DFT results

formula & space group & case & method & result \\
\hline
NiSnSi$_2$O$_7$ & C2, monoclinic & - & r²SCAN+U & net magnetic moment 0.00 μB per atom \\
Po$_2$Te & P$\bar{3}$m1, trigonal & - & rev-vdW-DF2 & volume 35.5 Å³ per atom \\
KGaSb$_4$(101) surface & Pnma, orthorhombic & - & r²SCAN+rVV10 & surface energy 0.58 J/m² \\
RbCu$_2$I$_2$Br & Imm2, orthorhombic & - & HSE06 & computed band gap 3.12 eV \\
Ag2CdSiTe4 & I-42m & - & HSE06 & computed band gap 1.11 eV \\
MgZrSb & P4/nmm, tetragonal & spin-orbit: if heavy & the Boltzmann equation for a metal (on r²SCAN's electron-phonon coupling, with PBEsol's spin-orbit correction) & phonon-limited resistivity at 300 K in r2SCAN, with any correction for spin-orbit coupling 15.28 μΩ cm; phonon-limited resistivity at 300 K along the best direction 10.39 μΩ cm; ratio of the highest to the lowest resistivity by direction 25.26; mean free path of electrons at 300 K in r2SCAN, with any correction for spin-orbit coupling 22.1 nm; Drude lifetime of the electrons at 300 K in r2SCAN, with any correction for spin-orbit coupling 36.7 fs; resistivity at 300 K of a square wire 8 nm wide in r2SCAN, with any correction for spin-orbit coupling 33.7 μΩ cm \\
Sc$_2$NbC$_3$ & Immm, orthorhombic & spin-orbit: if heavy & r²SCAN with the coupling to phonons & Sommerfeld coefficient γ in r2SCAN, with any correction for spin-orbit coupling 7.52 mJ/(mol K²) \\
K3SrSi8 & P6/mmm & - & r²SCAN, for the best-conducting or the mean polarisation & energy of the lowest plasmon for the best-conducting or the mean polarisation 2.06 eV \\